First-principles data

Within DFT-PBEsol, CdSnP2 (R3m, #160) is found to have a frequency of the lowest Γ-point optical mode (negative values denote imaginary frequencies) of 48.43 cm⁻¹.